Computed values

[HSE06 on r²SCAN geometries] amorphous InGaZnO4, Zn atom (bonded to 4 O; to 5 O without the defect; 2.20 Å from the defect) at an O vacancy (charge +2; the missing O was bonded to 1 In, 1 Ga and 2 Zn; nearest metals Zn at 2.2 Å, Zn at 2.4 Å, In at 2.4 Å, Ga at 3.0 Å and In at 3.6 Å) (remark: such values missed their lab check; a learned potential made the glass; includes a lasting rearrangement of the glass): C_Q (e²qQ/h) of ⁶⁷Zn = 27.9 MHz